Calculated properties

Fe3 Pd5 Pt2 in P4/mmm, no. 123 by PBEsol → volume per atom 13.8 Å3/atom
Al3 Ce1 Pt2 in P6/mmm, no. 191 by SevenNet-0 (machine-learned potential) → volume per atom 18.2 Å3/atom